| Crystal | Symmetry | Case | Theory | Remark | Result |
|---|---|---|---|---|---|
| Zr2Ni7 | C2/m | (001) surface, 17.9 Å film | LDA | - | density of states within about 0.2 eV of the Fermi level 1.005 states/eV per atom |
| SrYPt2P2 | P-3m1 | - | WC | - | density of states within about 0.2 eV of the Fermi level 0.238 states/eV per atom |
| Fe2 Ge1(10-10) slab | P-62m, hexagonal | thickness t = 22.8 Å | r2SCAN | - | density of states within about 0.2 eV of the Fermi level 0.498 states/eV per atom; spin polarisation near the Fermi level -44.07 %; largest spin moment on one atom 2.902 μB |
| Ni6 Sc2 Si1 | C2/m, monoclinic | - | BEEF-vdW | - | density of states within about 0.2 eV of the Fermi level 0.569 states/eV per atom |
| F1 Mn1 Se1 | P3m1, trigonal | two-dimensional crystal, 3-layer-thick film | r2SCAN+rVV10 | - | density of states within about 0.2 eV of the Fermi level 0.316 states/eV per atom; spin polarisation near the Fermi level 99.99 %; largest spin moment on one atom 4.008 μB |
| Al2 Ba3 Sn2 | - | slab cut parallel to the (100) plane, roughly 11 Å in thickness, outermost Al sites occupied by Cd | rev-vdW-DF2 | - | density of states within about 0.2 eV of the Fermi level 0.792 states/eV per atom |
| P1 Pt1 Y1(11-20) slab | P-6m2, hexagonal | thickness t = 8.2 Å | WC | - | density of states within about 0.2 eV of the Fermi level 0.375 states/eV per atom |
| Nb3 Ru1 | - | slab cut parallel to the (010) plane, parent-cubic {110} orientation, thickness of about 9 Å, with replacement of the outermost niobium by molybdenum | PBEsol | doubtful | density of states within about 0.2 eV of the Fermi level 1.045 states/eV per atom |
| Al2 Cu1 Ir1(110) slab | Cmme, orthorhombic | thickness t = 8.6 Å | LDA | - | density of states within about 0.2 eV of the Fermi level 0.382 states/eV per atom |
| Mg1 Rh1 Zn1 | - | slab cut parallel to the (001) plane, roughly 14 angstroms thick, using the ordered phase's crystallographic axes | r2SCAN | - | density of states within about 0.2 eV of the Fermi level 0.441 states/eV per atom |
| Co1 Ga1 Pt1 Ti1(100) slab | I-4m2, tetragonal | thickness t = 9.6 Å | r2SCAN | - | density of states within about 0.2 eV of the Fermi level 0.650 states/eV per atom |
| Mo1 Se6 Ta1 W1 | Cm, monoclinic | - | r2SCAN | - | density of states within about 0.2 eV of the Fermi level 0.359 states/eV per atom |
| Nb1 Ti1 | P4/nmm, tetragonal | - | r2SCAN | - | density of states within about 0.2 eV of the Fermi level 1.565 states/eV per atom; mean Fermi velocity 3.446 10⁵ m/s |
| Hf2ZrRhAu2Al3 | Amm2 | (010) surface, 11.6 Å film | PBEsol | - | density of states within about 0.2 eV of the Fermi level 0.590 states/eV per atom |
| In4 Ir1 Rh2 | - | slab cut parallel to the (10-11) plane, film thickness ~8 Å, plane indexed on the ordered lattice, Al replacing the outermost In atoms | HSE06 | - | density of states within about 0.2 eV of the Fermi level 0.373 states/eV per atom |
| Ta4SiSe8 | F-43m | (001) surface, 5.2 Å film | LDA | - | density of states within about 0.2 eV of the Fermi level 0.616 states/eV per atom |